DFT results

compound  space group  method  result
V<sub>2</sub>CoAg<sub>2</sub>S<sub>6</sub>  #12  r²SCAN  magnitude of the V quadrupole coupling constant 6.95 MHz; highest ν<sub>NQR</sub>(V) 1.35 MHz
GaCu<sub>2</sub>Mg<sub>2</sub>  #71  r²SCAN  magnitude of the Cu quadrupole coupling constant 26.6 MHz; highest ν<sub>NQR</sub>(Cu) 14.9 MHz; gallium electric field gradient (V<sub>zz</sub>) 11.9 ×10²¹ V/m²; gallium electric field gradient (EFG) asymmetry parameter 0.49; magnitude of the Ga quadrupole coupling constant 49.2 MHz; highest ν<sub>NQR</sub>(Ga) 25.6 MHz
AuV<sub>2</sub>TaN  #123  r²SCAN  magnitude of the V quadrupole coupling constant 7.40 MHz; highest ν<sub>NQR</sub>(V) 1.55 MHz; nitrogen electric field gradient (V<sub>zz</sub>) -0.66 ×10²¹ V/m²; nitrogen electric field gradient (EFG) asymmetry parameter 0.42; magnitude of the N quadrupole coupling constant 0.328 MHz; highest ν<sub>NQR</sub>(N) 0.280 MHz
La<sub>3</sub>AsO<sub>3</sub>  #148  r²SCAN  magnitude of the As quadrupole coupling constant 6.34 MHz; highest ν<sub>NQR</sub>(As) 3.17 MHz; oxygen electric field gradient (V<sub>zz</sub>) -1.49 ×10²¹ V/m²; oxygen electric field gradient (EFG) asymmetry parameter 0.61; magnitude of the O quadrupole coupling constant 0.923 MHz; highest ν<sub>NQR</sub>(O) 0.260 MHz
HfTa2Ru3  P4/mmm  r²SCAN  magnitude of the Ta quadrupole coupling constant 35.5 MHz; highest ν<sub>NQR</sub>(Ta) 7.61 MHz
BaMg2PtAg  I4mm  r²SCAN  magnitude of the Mg quadrupole coupling constant 5.81 MHz; highest ν<sub>NQR</sub>(Mg) 1.72 MHz; silver electric field gradient (V<sub>zz</sub>) -10.6 ×10²¹ V/m²; silver electric field gradient (EFG) asymmetry parameter 0.00
Nb<sub>2</sub>HfSi<sub>2</sub>  #127  r²SCAN  magnitude of the Nb quadrupole coupling constant 14.4 MHz; highest ν<sub>NQR</sub>(Nb) 2.24 MHz; silicon electric field gradient (V<sub>zz</sub>) -1.37 ×10²¹ V/m²; silicon electric field gradient (EFG) asymmetry parameter 0.82
RuSrP  #129  r²SCAN+rVV10  magnitude of the Ru quadrupole coupling constant 55.1 MHz; highest ν<sub>NQR</sub>(Ru) 16.5 MHz; phosphorus electric field gradient (V<sub>zz</sub>) -1.06 ×10²¹ V/m²; phosphorus electric field gradient (EFG) asymmetry parameter 0.00
Ga<sub>4</sub>Zn<sub>3</sub>CuBa<sub>2</sub>  #115  r²SCAN  magnitude of the Cu quadrupole coupling constant 8.02 MHz; highest ν<sub>NQR</sub>(Cu) 4.01 MHz
NbTi<sub>2</sub>Ge<sub>2</sub>  #127  r²SCAN  magnitude of the Nb quadrupole coupling constant 10.3 MHz; highest ν<sub>NQR</sub>(Nb) 1.71 MHz; germanium electric field gradient (V<sub>zz</sub>) -6.82 ×10²¹ V/m²; germanium electric field gradient (EFG) asymmetry parameter 0.73; magnitude of the Ge quadrupole coupling constant 32.3 MHz; highest ν<sub>NQR</sub>(Ge) 5.15 MHz
GaIr<sub>2</sub>Ba<sub>2</sub>  #15  r²SCAN  magnitude of the Ga quadrupole coupling constant 34.6 MHz; highest ν<sub>NQR</sub>(Ga) 18.7 MHz
BaBi2Ga2O7  C2  r²SCAN  magnitude of the Bi quadrupole coupling constant 507 MHz; highest ν<sub>NQR</sub>(Bi) 84.4 MHz; gallium electric field gradient (V<sub>zz</sub>) 3.77 ×10²¹ V/m²; gallium electric field gradient (EFG) asymmetry parameter 0.48; magnitude of the Ga quadrupole coupling constant 15.6 MHz; highest ν<sub>NQR</sub>(Ga) 8.09 MHz